{"compound": "Hf3ZrO8", "space_group": "Pmm2", "system": "neutral Hf vacancy (site 1 of 2), 24-atom cell", "method": "PBEsol", "mean outward shift of the defect site's first shell of neighbours [Å]": 0.275, "largest shift of a host atom [Å]": 0.364}
{"compound": "Ge₅Sn", "space_group": "P2/m", "system": "neutral vacant Ge site (site 1 of 5), 24-atom host supercell", "method": "PBEsol", "mean outward shift of the defect site's first shell of neighbours [Å]": -0.468, "largest shift of a host atom [Å]": 1.792}
{"compound": "Mg₃Pt₂Al", "space_group": "Fd3̄m", "system": "neutral vacant Al site, 24-atom host supercell", "method": "PBEsol", "mean outward shift of the defect site's first shell of neighbours [Å]": 0.035, "largest shift of a host atom [Å]": 0.111}
{"compound": "Ga₂AlAs₃", "space_group": "P3m1", "system": "neutral vacant Al site, 54-atom host supercell", "method": "PBE", "mean outward shift of the defect site's first shell of neighbours [Å]": -0.167, "largest shift of a host atom [Å]": 0.283}
{"compound": "ordered Sn₀.₂₅Ge₀.₁₂₅Si₀.₆₂₅", "space_group": "R3m", "system": "neutral Sn on the Ge site, 32-atom host supercell", "method": "PBEsol", "mean outward shift of the defect site's first shell of neighbours [Å]": 0.113, "largest shift of a host atom [Å]": 0.113}
{"compound": "MgZnO2", "space_group": "R3m", "system": "neutral O vacancy (next to 3 Mg and 1 Zn), 28-atom cell", "method": "PBE", "mean outward shift of the defect site's first shell of neighbours [Å]": -0.047, "largest shift of a host atom [Å]": 0.291}
{"compound": "β-gold monoselenide", "system": "neutral Se on the Au site (2-fold site), 36-atom host supercell", "method": "PBE+D3(BJ)", "mean outward shift of the defect site's first shell of neighbours [Å]": 0.146, "largest shift of a host atom [Å]": 0.156}
{"compound": "tetragonal barium metatitanate", "space_group": "P4mm", "system": "neutral vacant O site (2-fold site), 40-atom host supercell", "method": "PBE", "mean outward shift of the defect site's first shell of neighbours [Å]": 0.176, "largest shift of a host atom [Å]": 0.185}